Calculated properties

Task: estimate the r²SCAN result for Y₂FeGa (P4/mmm).
Answer: total magnetic moment per atom 0.00 μB per atom

Q: What does r2SCAN+rVV10 give for Gd₆RhCl₁₀ (P1̄)?
A: The total magnetic moment per atom is 0.00 μB per atom.